* AgCuS (space group Cmcm): AFQMC on cohesion (against r²SCAN+rVV10) correction by AFQMC to the cohesive energy -0.30 eV per atom
* SrAg2S2 (space group #164): AFQMC on cohesion (against r²SCAN) correction by AFQMC to the cohesive energy -0.05 eV per atom
* GaAlAsP (space group #160): AFQMC on cohesion (against r²SCAN) correction by AFQMC to the cohesive energy 0.09 eV per atom
* B2O3-II: AFQMC on cohesion (against r²SCAN) correction by AFQMC to the cohesive energy -0.06 eV per atom
* CaO3 (space group #41): AFQMC on cohesion (against r²SCAN) correction by AFQMC to the cohesive energy -0.14 eV per atom
* Sr2BeN2 (space group #139): AFQMC on cohesion (against r²SCAN) correction by AFQMC to the cohesive energy -0.14 eV per atom
* Sr2Bi2Se5 (space group #164): AFQMC on cohesion (against r²SCAN) correction by AFQMC to the cohesive energy 0.05 eV per atom
* Al3BN4 (space group Cm): AFQMC on cohesion (against r²SCAN) correction by AFQMC to the cohesive energy 0.01 eV per atom
* half-Heusler LiMgSb (space group F-43m): AFQMC on cohesion (against r²SCAN) correction by AFQMC to the cohesive energy 0.10 eV per atom
* Pb2MgWO6 (space group #225): AFQMC on cohesion (against r²SCAN) correction by AFQMC to the cohesive energy 0.10 eV per atom
* montroydite (HgO) (space group #62): AFQMC on cohesion (against r²SCAN) correction by AFQMC to the cohesive energy 0.02 eV per atom
* anti-K2NiF4-type Ca4P2O: AFQMC on cohesion (against r²SCAN+rVV10) correction by AFQMC to the cohesive energy -0.35 eV per atom
* xenotime-type ScAsO4: AFQMC on cohesion (against r²SCAN) correction by AFQMC to the cohesive energy 0.04 eV per atom
* MgBe2Te3 (space group Cc): AFQMC on cohesion (against r²SCAN) correction by AFQMC to the cohesive energy -0.01 eV per atom
* chalcopyrite CuGaS2: AFQMC on cohesion (against r²SCAN) correction by AFQMC to the cohesive energy 0.05 eV per atom
* KSCN (space group #57): AFQMC on cohesion (against r²SCAN) correction by AFQMC to the cohesive energy 0.02 eV per atom
* InAsO4 (space group #88): AFQMC on cohesion (against r²SCAN) correction by AFQMC to the cohesive energy 0.06 eV per atom
* WN2 (space group #181): AFQMC on cohesion (against r²SCAN) correction by AFQMC to the cohesive energy 0.07 eV per atom
* Ca3P2 (space group #164): AFQMC on cohesion (against r²SCAN) correction by AFQMC to the cohesive energy -0.20 eV per atom
* Ca2SiO4 (space group P-3m1): AFQMC on cohesion (against r²SCAN) correction by AFQMC to the cohesive energy -0.09 eV per atom
* CuBS2 (space group I-42d): AFQMC on cohesion (against r²SCAN) correction by AFQMC to the cohesive energy -0.02 eV per atom
* Bi2O3 (space group P-3m1): AFQMC on cohesion (against r²SCAN) correction by AFQMC to the cohesive energy 0.07 eV per atom
* rock salt PbS: AFQMC on cohesion (against r²SCAN) correction by AFQMC to the cohesive energy 0.23 eV per atom
* SrCaF4 (space group #36): AFQMC on cohesion (against r²SCAN) correction by AFQMC to the cohesive energy -0.10 eV per atom